First-principles data

Ru3Ir2Cu2Al3 (P-1), neutral Ru vacancy (8-fold site), 30-atom cell / vdW-DF3-opt2 / density of states N(E) averaged over approximately EF ± 0.4 eV: 0.856 states/eV per atom
Pt₈Ni (I4/mmm, tetragonal) / r2SCAN+rVV10 / density of states N(E) averaged over approximately EF ± 0.2 eV: 1.306 states/eV per atom / spin polarisation of the electronic states near the Fermi level: -34.02 % / maximum local spin moment: 1.127 μ_B